Simulation summary

RPBE on r²SCAN+rVV10 geometries gives one Au atom on free-standing monolayer 1H-WS2 with one S vacancy in the upper face (remark: not checked against measurements) an energy barrier for penetration through the sheet from above, measured from the landing site of 6.85 eV and a bottom-to-top penetration barrier (Eb) from the as-landed adsorbed state of 5.57 eV.
rev-vdW-DF2 on r²SCAN+rVV10 geometries gives isolated Cr atom on a suspended pristine 1T-ZrS2 monolayer (remark: not checked against measurements; may not be converged; assumes that the spin changes freely) a cross-layer diffusion barrier starting at the landing site of 2.63 eV.
r²SCAN+rVV10 predicts that one Mn atom on free-standing monolayer 1H-WSe2 with a vacancy of one W and all its six Se neighbours (remark: not checked against measurements; the empty opening is metastable; the atom falls into the opening, which then holds it; leaving the opening costs more) has a cross-layer diffusion barrier starting at the landing site of 0.00 eV.
HSE06+rVV10 on r²SCAN+rVV10 geometries predicts that Cr/1T-TiS2 monolayer with one upper-face S monovacancy (one Cr atom, no substrate) (remark: not checked against measurements; assumes that the spin changes freely) has an energy barrier for penetration through the sheet from above, measured from the landing site of 1.62 eV and a bottom-to-top penetration barrier (Eb) from the as-landed adsorbed state of 1.90 eV.
HSE06+rVV10 on r²SCAN+rVV10 geometries gives one In atom on free-standing graphene with a divacancy whose 4 rim atoms are replaced by N (remark: not checked against measurements; leaving the opening costs more) a cross-layer diffusion barrier starting at the landing site of 1.01 eV.
HSE06+rVV10 on r²SCAN+rVV10 geometries gives single Ni adatom on freestanding single-layer h-BN with an N-centred tetravacancy (central N and its three neighbours removed) (remark: not checked against measurements; leaving the opening costs more) a cross-layer diffusion barrier starting at the landing site of 0.05 eV.
r²SCAN+rVV10 predicts that single Mg atom on freestanding pristine monolayer GaSe (remark: not checked against measurements; a trap on the path costs more to leave) has a cross-layer diffusion barrier starting at the landing site of 1.57 eV.
rev-vdW-DF2 on r²SCAN+rVV10 geometries predicts that one Sn atom on free-standing monolayer 1H-MoS2 with O in place of one S of the upper face (remark: not checked against measurements; assumes that the spin changes freely) has an energy barrier for penetration through the sheet from above, measured from the landing site of 5.94 eV and a bottom-to-top penetration barrier (Eb) from the as-landed adsorbed state of 5.72 eV.
rev-vdW-DF2 on r²SCAN+rVV10 geometries predicts that single K adatom on a free-standing pristine 1H-WS2 monolayer (remark: not checked against measurements) has a cross-layer diffusion barrier starting at the landing site of 11.32 eV.
r²SCAN+rVV10 predicts that one Bi atom on free-standing monolayer 1T-TiS2 with two S vacancies, one in each face and as close as they can be (remark: not checked against measurements; the empty opening is metastable; assumes that the spin changes freely) has a cross-layer diffusion barrier starting at the landing site of 1.41 eV.
rev-vdW-DF2 on r²SCAN+rVV10 geometries predicts that one In atom on substrate-free monolayer 1H-WSe2 with one vacant W site (remark: not checked against measurements; a trap on the path costs more to leave; from below, a trap on the path costs more to leave; leaving the opening costs more) has an energy barrier for penetration through the sheet from above, measured from the landing site of 0.32 eV and a bottom-to-top penetration barrier (Eb) from the as-landed adsorbed state of 0.32 eV.
HSE06+rVV10 on r²SCAN+rVV10 geometries gives a lone V atom on free-standing defective graphene with a two-atom vacancy (remark: not checked against measurements; leaving the opening costs more) a cross-layer diffusion barrier starting at the landing site of 0.71 eV.
HSE06+rVV10 on r²SCAN+rVV10 geometries predicts that one Ga atom on free-standing monolayer h-BN with a single N vacancy (remark: not checked against measurements) has an energy barrier for penetration through the sheet from above, measured from the landing site of 3.56 eV and a bottom-to-top penetration barrier (Eb) from the as-landed adsorbed state of 3.56 eV.
r²SCAN+rVV10 gives one titanium atom on a free-standing graphene sheet with a 21.8° tilt boundary of 5- and 7-membered carbon rings (remark: not checked against measurements; assumes that the spin changes freely) a cross-layer diffusion barrier starting at the landing site of 4.61 eV.
rev-vdW-DF2 on r²SCAN+rVV10 geometries gives one Sn atom on suspended single-layer h-BN with a 21.8° tilt GB made of 5-7 rings, B-B bonded (remark: not checked against measurements) an energy barrier for penetration through the sheet from above, measured from the landing site of 5.76 eV and a bottom-to-top penetration barrier (Eb) from the as-landed adsorbed state of 5.45 eV.
RPBE on r²SCAN+rVV10 geometries gives one Re atom on a free-standing 1H-MoS2 sheet missing one complete MoS_6 trigonal prism (remark: not checked against measurements; the empty opening is metastable; a trap on the path costs more to leave; leaving the opening costs more) a cross-layer diffusion barrier starting at the landing site of 0.38 eV.
rev-vdW-DF2 on r²SCAN+rVV10 geometries predicts that one Na atom on free-standing monolayer 1H-WSe2 with two Se vacancies, one in each face and as close as they can be (remark: not checked against measurements) has a cross-layer diffusion barrier starting at the landing site of 5.02 eV.
HSE06+rVV10 on r²SCAN+rVV10 geometries predicts that one In atom on free-standing pristine monolayer 1H-MoTe2 (remark: not checked against measurements) has a cross-layer diffusion barrier starting at the landing site of 2.58 eV.
HSE06+rVV10 on r²SCAN+rVV10 geometries gives Ca/1H-WS2 monolayer with one upper-face S monovacancy (one Ca atom, no substrate) (remark: not checked against measurements; assumes that the spin changes freely) an energy barrier for penetration through the sheet from above, measured from the landing site of 8.72 eV and a bottom-to-top penetration barrier (Eb) from the as-landed adsorbed state of 7.18 eV.
r²SCAN+rVV10 predicts that one Se atom interacting with a free-standing 1H-WS2 monolayer containing one V_S on its top face (remark: r2SCAN+rVV10 missed the one such barrier measured; bonds of the sheet break open; the guest pulls one of the sheet's atoms from its place; the atom probably desorbs more easily than it passes) has a barrier to pass through the sheet from where it lands (from above) of 8.35 eV and a barrier to pass through the sheet from where it lands (from below) of 4.49 eV.
rev-vdW-DF2 gives Sb/1H-NbS2 monolayer with one upper-face S monovacancy (one Sb atom, no substrate) (remark: not checked against measurements) an energy barrier for penetration through the sheet from above, measured from the landing site of 3.90 eV and a bottom-to-top penetration barrier (Eb) from the as-landed adsorbed state of 3.81 eV.
RPBE on r²SCAN+rVV10 geometries predicts that one Cs atom on substrate-free monolayer 1H-WSe2 with one vacant W site (remark: not checked against measurements) has an energy barrier for penetration through the sheet from above, measured from the landing site of 5.42 eV and a bottom-to-top penetration barrier (Eb) from the as-landed adsorbed state of 5.42 eV.
HSE06+rVV10 on r²SCAN+rVV10 geometries predicts that isolated Ru atom on a suspended pristine 1T-SnS2 monolayer (remark: not checked against measurements; assumes that the spin changes freely) has a cross-layer diffusion barrier starting at the landing site of 1.79 eV.
rev-vdW-DF2 on r²SCAN+rVV10 geometries predicts that one Cr atom on free-standing monolayer 1T-HfSe2 with one Se vacancy in the upper face (remark: not checked against measurements; may not be converged; assumes that the spin changes freely) has an energy barrier for penetration through the sheet from above, measured from the landing site of 1.16 eV and a bottom-to-top penetration barrier (Eb) from the as-landed adsorbed state of 0.89 eV.
HSE06+rVV10 on r²SCAN+rVV10 geometries predicts that Sr adatom on substrate-free graphene with a nanopore of four missing atoms (one C and its three nearest neighbours) (remark: not checked against measurements; leaving the opening costs more) has a cross-layer diffusion barrier starting at the landing site of 2.14 eV.
r²SCAN+rVV10 predicts that one Nb atom on free-standing monolayer 1H-MoS2 with a vacancy of one Mo and all its six S neighbours (remark: not checked against measurements; the empty opening is metastable; leaving the opening costs more) has a cross-layer diffusion barrier starting at the landing site of 0.63 eV.
HSE06+rVV10 on r²SCAN+rVV10 geometries predicts that single Pb adatom on a free-standing pristine 1H-MoS2 monolayer (remark: not checked against measurements; assumes that the spin changes freely) has a cross-layer diffusion barrier starting at the landing site of 6.46 eV.
rev-vdW-DF2 on r²SCAN+rVV10 geometries predicts that one Mn atom on free-standing monolayer h-BN with a six-atom hole (one ring) whose 6 rim atoms each carry one H (remark: not checked against measurements) has a cross-layer diffusion barrier starting at the landing site of 1.23 eV.
HSE06+rVV10 on r²SCAN+rVV10 geometries gives Ir/1T-SnS2 monolayer with one upper-face S monovacancy (one Ir atom, no substrate) (remark: not checked against measurements; from below, a trap on the path costs more to leave) an energy barrier for penetration through the sheet from above, measured from the landing site of 1.75 eV and a bottom-to-top penetration barrier (Eb) from the as-landed adsorbed state of 1.98 eV.
rev-vdW-DF2 on r²SCAN+rVV10 geometries predicts that one Ru atom on free-standing monolayer 1H-MoS2 with two neighbouring S vacancies in the upper face (remark: not checked against measurements; from below, a trap on the path costs more to leave) has an energy barrier for penetration through the sheet from above, measured from the landing site of 2.79 eV and a bottom-to-top penetration barrier (Eb) from the as-landed adsorbed state of 0.89 eV.
rev-vdW-DF2 on r²SCAN+rVV10 geometries predicts that one Cu atom on free-standing pristine monolayer 1T-ZrS2 (remark: not checked against measurements; may not be converged) has a cross-layer diffusion barrier starting at the landing site of 2.32 eV.
RPBE on r²SCAN+rVV10 geometries predicts that one potassium atom on a suspended hexagonal BN single layer with one nitrogen monovacancy (remark: not checked against measurements) has an energy barrier for penetration through the sheet from above, measured from the landing site of 7.67 eV and a bottom-to-top penetration barrier (Eb) from the as-landed adsorbed state of 7.67 eV.